Computed values

PET-OMAD-S (machine-learned potential) run on monoclinic AlIn₃Sc₂N₆ in #12 finished: wavenumber of the lowest-lying optical phonon at the Brillouin zone centre (negative if imaginary) = 118.8 cm-1
r²SCAN run on NaTl-type LiZn in Fd-3m, (111) surface, 7.1 Å film (remark: doubtful: it includes the strain energy of another functional's geometry) finished: surface energy per unit area = 0.75 J/m^2
rev-vdW-DF2 run on trigonal Sc₂Ge₂S₅ in #164, two-dimensional crystal, number of layers: 2 finished: energy of cleavage = 0.29 J/m^2
EAM (force field) run on monoclinic NiPdCoFe₃ in #8 (remark: without LO-TO splitting) finished: highest-frequency Γ mode without LO–TO splitting = 268 cm-1
PBE run on wurtzite GeC in P63mc finished: volume = 12.2 Å^3/atom
r²SCAN run on HfGeO4 in Cmmm, (100) surface, 13.1 Å film (remark: doubtful: it includes the strain energy of another functional's geometry) finished: surface energy per unit area = 1.12 J/m^2
MACE-MPA-0 (machine-learned potential) run on (001) orthorhombic SnCu₂Ag surface in #63, 4.4 Å thick film finished: surface energy per unit area = 0.66 J/m^2
PET-OMat-S (machine-learned potential) run on orthorhombic ordered Si₀.₅Sn₀.₅ in #44 finished: volume = 27.8 Å^3/atom
r²SCAN run on trigonal Cd₆SSe₃Te₂ in #156, P on the Te site (site 2 of 2), substitution level 1/6 (remark: doubtful) finished: substitution energy = 1.46 eV
PBE run on MgTe, (10-10) film, about 12 Å thick, with S for the outermost Te finished: average nearest-neighbor distance = 2.605 Å, thickness d from the bottommost to the topmost atom = 8.371 Å, separation between a replacement atom and the closest atom in the rest of the thin film = 2.356 Å
WC run on osbornite (TiN) finished: average DOS within approximately ±0.4 eV of the Fermi level = 0.394 states/eV per atom
rev-vdW-DF2 run on α-GeSe, two-dimensional crystal, number of layers: 2 (remark: doubtful) finished: energy of cleavage = 0.48 J/m^2